Simulation summary

* Sn3In3Se8 in #166, neutral antisite Sn on the Se sublattice (SnSe) (next to 2 In and 2 Sn), 28-atom supercell, referenced to the pure elements: MACE-MPA-0 (machine-learned potential) formation energy 0.3 eV
* ZrTa2WC4 in I-4m2, neutral Zr vacancy, 32-atom cell: vdW-DF2 density of states within about 0.4 eV of the Fermi level 0.272 states/eV per atom
* PdPtRhCr in #6: DFT-PBEsol density of states within about 0.4 eV of the Fermi level 0.974 states/eV per atom, largest spin moment on one atom 1.528 μB
* Zn3Cu2Sc2 in #12, (100)-oriented surface, 12.5 Å thick: DFT-PBEsol work function 3.5 eV
* AgSbO3 in #12, neutral O vacancy (VO) (site 2 of 2), calculated in a cell of 30 atoms: DFT-r2SCAN mean outward shift of the defect site's first shell of neighbours -0.014 Å, largest shift of a host atom 1.147 Å
* hexagonal HfB2, (11-20)-oriented surface, 9.4 Å thick: DFT (LDA) density of states within about 0.2 eV of the Fermi level 0.476 states/eV per atom
* Pt2LaSrAs2 in #164, (11-20)-oriented surface, 8.6 Å thick: DFT-HSE06 density of states within about 0.2 eV of the Fermi level 0.627 states/eV per atom
* Bi2La6AsTe3 in #2, Pb substitutional on Bi (PbBi), on 1 of 6 sublattice sites: TM (remark: doubtful: it includes the strain energy of another functional's geometry) substitution energy 1.0 eV